1. gas-phase ion-pair formation e⁻ + CH2CHO → CH2=C=O⁺ + H⁻ + e⁻, parent molecule: vinoxy radical: PBE0-D3(BJ)//ωB97X-D3(BJ) (remark: not checked against measurements) 0 K thermochemical limit for the reaction 10.49 eV
2. gas-phase dissociation C6F14⁺ → n-C3F7⁺ + n-C3F7, parent molecule: perfluorohexane: ωB97M-V//ωB97X-D3(BJ) (remark: not checked against measurements) ΔE of dissociation at 0 K 1.00 eV
3. the reaction Ta(N(CH3)2)(NH2)* + H* → Ta(NH2)* + HN(CH3)2* on N-terminated ε-TaN(10-11): rev-vdW-DF2 (remark: this method puts whole depositions too far uphill) reaction energy with each species adsorbed separately 1.04 eV
4. gas-phase electron-impact dissociative ionization CoCl(CO) + e⁻ → Cl⁺ + Co(CO) + 2e⁻: PBE0-D3(BJ)//ωB97X-D3(BJ) (remark: not checked against measurements) 0 K thermochemical limit for the reaction 17.72 eV
5. surface reaction NO(ads) → N(ads) + O(ads) on Ru(10-15): RPBE//rev-vdW-DF2 forward activation barrier from the adsorbed reactant 0.04 eV
6. MgO, phosphorus replacing oxygen (PO), charge +2, spin 1/2, about C2 symmetry, nucleus: O with 6 Mg at 2.08 to 2.14 Å, 3.22 Å from the atom with the most spin, mean of 2 alike: HSE (remark: this charge is never the stable one) ¹⁷O principal hyperfine coupling constant (smallest in magnitude) -2.67 MHz, principal component of A(¹⁷O) with the second-largest magnitude -2.69 MHz, ¹⁷O A-tensor eigenvalue of largest magnitude -12.6 MHz, core correction A1c to the ¹⁷O Fermi-contact hyperfine coupling 2.56 MHz
7. gaseous TeEtCl⁺, doublet, cation of: chloro(ethyl)tellurium: ωB97X-D3(BJ) tellurium–carbon distance (centre to ligand) 2.115 angstrom, r(Te-Cl) 2.243 angstrom, ∠C–Te–Cl 97 °
8. gas-phase reaction HfCpCl3 + Si(OCH3)(OSiH3)3 → Hf(OSi(OSiH3)3)CpCl2 + CH3Cl, second reactant: a molecular model of a methoxy group; surface modeled: silica: ωB97M-V//ωB97X-D3(BJ) (remark: not checked against measurements) ΔrH(298 K) -33.7 kJ/mol, Gibbs free energy of the products relative to the reactants at 100 °C and 1 bar -15.2 kJ/mol, Gibbs free energy of the products relative to the reactants at 200 °C and 1 bar -10.0 kJ/mol, Gibbs free energy of the products relative to the reactants at 300 °C and 1 bar -4.8 kJ/mol, Gibbs free energy of the products relative to the reactants at 400 °C and 1 bar 0.5 kJ/mol
9. amorphous In-Ga oxide (In:Ga = 1:5), H atom (neighbours Ga at 1.88 Å (which has 3 O), In at 2.38 Å (5 O); nearest O at 2.54 and 2.55 Å; H at 0.936 Å) at an O vacancy holding two H (charge +1; as H2; the missing O was bonded to 1 In and 2 Ga; nearest metals Ga at 1.9 Å, Ga at 2.2 Å, In at 2.4 Å, Ga at 3.3 Å and Ga at 3.6 Å): r²SCAN (remark: a learned potential made the glass; this form is never the stable one in HSE06) integrated s spin density within the atom's PAW sphere 0.070 electrons
10. H-passivated Si(111) (initially one H per top-layer Si) with HCl added at a coverage of 5.2 nm⁻², recoil ejection of Cl from the surface, primary knock-on atom Cl in the topmost position, 1 Cl–Si bond to the slab, directed along the normal toward vacuum, 1.15 nm² cell, 0 K: r2SCAN+rVV10 on r2SCAN geometries (remark: the same calculation in r2SCAN missed its lab check on differences between elements' cohesive energies) energy to remove a neutral Cl atom to infinity without relaxation 4.53 eV
11. bare m-HfO2(001) surface, ordered monolayer of the phosphonic acid C10H6F17O3P (R-PO(OH)2 → RPO3H* + H*, R = 1H,1H,2H,2H-perfluorodecyl, H* on a surface anion): optB88-vdW on rev-vdW-DF2 geometries (remark: not checked against measurements; a small difference, which magnifies errors; at one density or more, includes a rearrangement of the surface; at one density or more, protons moved, so the layer isn't quite the equation's product) incremental reaction energy per added molecule (2.53 → 3.79 nm⁻², negative if exothermic) -4.3 eV
12. the gas-phase oxidative addition Rh(acac) + H2O → RhH(acac)(OH), acac: acetylacetonate: ωB97X-D3(BJ) O–H distance in the product (broken bond) 2.55 angstrom, BO_Mayer(O–H) of the broken bond in the product 0.00, length of the newly formed Rh–O bond in the product 1.90 angstrom, Mayer bond order between the newly bonded Rh and O atoms in the product 0.93, length of the newly formed Rh–H bond in the product 1.50 angstrom, Mayer bond order between the newly bonded Rh and H atoms in the product 0.98
13. a free-standing (001) film of 2 cation layers cut from tetragonal (P42/nmc) Hf0.5Zr0.5O2, indexed on a 3.6 × 3.6 × 5.2 Å cell, Hf and Zr in alternate planes, with 2 × (O replaced by 2 F) on each face per 26 Å² cell: r2SCAN on r2SCAN+rVV10 geometries (remark: not checked against measurements) bulk energy difference ΔE, parent phase minus monoclinic (P21/c) phase 113.7 meV per cation
14. Co(CH2CHCH2)(CO)2 adsorbed on CoAl(110) exposing both Al and Co atoms: rev-vdW-DF2 d(C–H) in the adsorbate 1.14 angstrom, d(C–O) in the adsorbate 1.19 angstrom
15. bare Cu(111), Cl atom (bonded to Mo, and to 2 Cu of the surface; one of 2 alike) of intact adsorbed MoOCl4, coverage 1.14 per nm²: r2SCAN ΔSCF on r2SCAN+rVV10 geometries (remark: its lab check passed, but had no case like this; at best metastable, as a reacted form is lower) EB(Cl 2p3/2) (EF = 0, calibrated to one experimental line) 198.76 eV
16. monocation [Ni(NH2O)(H2O)5]⁺ in water solution, octahedral, triplet, ligand bound by 1 amine N; ligand, in any protonation state: hydroxylamine: B3LYP-D4/C-PCM with no outer waters d(Ni–N_amine) 2.069 angstrom, shortest Ni–OH2 bond length 2.101 angstrom, longest Ni–O(aqua) distance 2.127 angstrom
17. gas-phase dissociation B(OMe)3⁺ → B(OMe)2⁺ + OCH3: ωB97M-V//ωB97X-D3(BJ) (remark: not checked against measurements) ΔE of dissociation at 0 K 1.65 eV
18. interstitial N at the (112)[1-10] symmetric tilt grain boundary in θ-CuAl2, 1.21 solute atoms per nm²: LAK + Landauer transport (remark: the same calculation in r2SCAN missed its lab check on pure metals' clean boundaries; may include another fault beside the boundary; a lower structure may exist; the solute hardly binds there; the solute's site lies off the boundary plane; may not be converged) solute-induced increase in specific grain boundary resistance 0.19 fΩ m², areal resistance 0.802 fΩ m², mean electron reflectance 43.9 %, area-normalised Landauer conductance, G/A 0.5468 ×10¹⁵ S/m²
19. Al2O3, recoiling O atom, structure: corundum, PKA coordination: 4 Al, cell: 190 atoms, temperature: 0 K, recoil angle to [-1010]: ~3°, angle from head-on to a bonded neighbor: 48°, impact parameter: 0.1 Å (O atom 2.5 Å ahead), recoil energy: 22.6 eV, one trajectory: r2SCAN molecular dynamics primary knock-on atom (PKA) kinetic energy Ek at a simulation time of 27.65 fs 0.19 eV, primary knock-on atom (PKA) kinetic energy Ek at a simulation time of 41.48 fs 0.38 eV, primary knock-on atom (PKA) kinetic energy Ek at a simulation time of 64.08 fs 0.19 eV, primary knock-on atom (PKA) kinetic energy Ek at a simulation time of 93.27 fs 0.24 eV, primary knock-on atom (PKA) kinetic energy Ek at a simulation time of 141.24 fs 0.07 eV, primary knock-on atom (PKA) kinetic energy Ek at a simulation time of 208.74 fs 0.05 eV
20. bare (100) face of TiN, reaction [C6H5N]H* + MoF6 → [C6H5N]MoF5* + HF at a full inhibitor layer of aniline (bound by aniline → C6H6N* + ½ H2; 4.5 per nm²), 1.78 nm² periodic slab, gas held at 10 Pa: transition-state theory on r2SCAN+rVV10 (remark: not checked against measurements; from a constrained structure, not a true saddle; the adsorbed precursor is ionized, so this holds only at about one per cell; the top may be a constrained point on the way into the layer; with estimated vibrations) log10(A / s⁻¹) for the reaction from the adsorbed state at 400 °C 12.2, log10 of the forward rate constant from the adsorbed state (s⁻¹) at 400 °C -0.7
21. fluorine incorporated in place of oxygen in an amorphous oxide of In, Ga and Zn in the atomic ratio 1:3:2, EF = E_CBM, chemical potentials from ½F2 and ½O2, O site with Ga–O bonds of 1.84 and 2.01 Å and Zn–O bonds of 1.98 and 2.16 Å before substitution: HSE06 (relaxed in HSE06) (remark: a learned potential made the glass; not checked against measurements; one site in one model) defect formation energy, q = +1 -0.06 eV, defect formation energy, q = -1 0.90 eV
22. an isolated pair of neutral Cd and Pt atoms, lowest electronic state found, relative to the separate atoms: scalar-relativistic MP2 (remark: not checked against measurements; lacks spin-orbit coupling, which matters here) interaction energy at a separation of 1.8 Å 6.363 eV, interaction energy at a separation of 2 Å 0.830 eV
23. OH-terminated amorphous SiO2 (4.1 OH nm⁻²), reaction O-H* + RuO4 → O-RuO3(OH)* at a full inhibitor layer of butylphosphonic acid (bound by BuPO3H2 + OH* → PC4H10O3* + H2O; 3.4 per nm²), less one molecule per cell,, in-plane cell area 1.45 nm²: r2SCAN+rVV10 (remark: not checked against measurements; an unconfirmed saddle; one patch of a glass that a learned potential made; the slab has a lower form) transition-state energy relative to the separated reactants 0.82 eV, energy barrier with respect to the adsorbed state 1.47 eV, ETS(inhibited) − ETS(uninhibited), each at its best site 0.18 eV
24. ZnInGaO4 (space group R3m, No. 160), platinum replacing gallium (PtGa): r²SCAN d_min(Pt–O), q = +2 1.92 angstrom, displacement of Pt from the lattice site in charge state +2 0.25 angstrom, d_min(Pt–O), q = +1 2.00 angstrom, displacement of Pt from the lattice site in charge state +1 0.04 angstrom, d_min(Pt–O), q = 0 2.02 angstrom, displacement of Pt from the lattice site in charge state 0 0.27 angstrom
25. GaP (space group F-43m, No. 216), coherent twin boundary on (111), rotation twin, in-plane biaxial strain of −2%, repeat distance 35 Å along the normal: r²SCAN (remark: not checked against measurements; a shift away from the gap comes only from the repetition) calculated band-gap shrinkage -0.019 eV, valence band maximum relative to that of the perfect crystal 0.012 eV, E_CBM − E_CBM(perfect crystal) 0.030 eV
26. gaseous bis(diethylamino)silane (SiH2(NEt2)2), N atom (bonded to 2 C and Si; one of 2 alike), free molecule: r2SCAN on r2SCAN+rVV10 geometries Bader atomic charge q(N) in the electronic ground state -1.57 e, QTAIM charge of N in the presence of the core hole, including the hole's charge -1.35 e
27. amorphous indium gallium zinc oxide with an atomic ratio of In:Ga:Zn = 2:2:1, O atom (bonded to 1 In and 2 Ga at 1.86 to 2.17 Å), pristine, quenched model 8: r²SCAN (remark: such values missed their lab check; a learned potential made the glass) C_Q(¹⁷O) 5.60 MHz, ηQ 0.14
28. BHN(CH3)2 on the (321) surface of molybdenum: RPBE//rev-vdW-DF2 (remark: the same calculation in rev-vdW-DF2 missed its lab check) formation energy referenced to gas-phase BH3, NH3, CH4 and H2 -0.25 eV
29. single O vacancy in the near-interface region of an amorphous Al2O3/(-201)-oriented β-Ga2O3 structure, 1.1 angstroms inside the Al2O3 (amorphous) from interface 1: r²SCAN (remark: one site in one model; shallow levels aren't counted; a lower structure may be missing) stable charge with the Fermi level at the VBM of β-Ga2O3 2 e, stable charge with the Fermi level at the CBM of β-Ga2O3 0.00 e
30. hydroxylated m-ZrO2(-111) slab carrying 4.5 bridging OH per nm², reaction O-H* + MoO2Cl2 → O-MoO2Cl* + HCl at a full inhibitor layer of trimethoxy(propyl)silane (bound by Si(nPr)(OMe)3 + H* → SiC5H13O2* + CH4O; 2.3 per nm²), 1.33 nm² periodic slab, gas held at 10 Pa: transition-state theory on rev-vdW-DF2//r2SCAN+rVV10 (remark: not checked against measurements; no saddle was found; other bonds change too; the products lie above the transition state; with estimated vibrations) log10 of the net turnover frequency in s⁻¹ at 250 °C, neglecting competing reactions -10.0, log10 of the net turnover frequency in s⁻¹ at 400 °C, neglecting competing reactions -7.8, log10 of the net turnover frequency in s⁻¹ at 550 °C, neglecting competing reactions -6.3
31. gas-phase dissociation SeEt2 → SeEt + C2H5: PBE0-D3(BJ)//ωB97X-D3(BJ) (remark: not checked against measurements) bond cleavage energy at 0 K 2.53 eV
32. Sn-doped GaN (P63mc, 6.25% of Ga sites substituted, 2.7×10²¹ cm⁻³), periodic dopants in charge state q = 0, undoped lattice parameters from r2SCAN, w/o SOC: TASK on r2SCAN geometries (remark: not checked against measurements) EV(doped) − EV(undoped) with the host cores aligned -0.075 eV, unfolded spectral weight of the valence band maximum 97 %, percentage contribution of tin to the valence band maximum (VBM) 0.8 %, ΔEC on doping (host-core aligned) -0.419 eV, unfolded weight at the conduction band edge Ec 93 %, fraction of the conduction band edge state on tin 8.1 %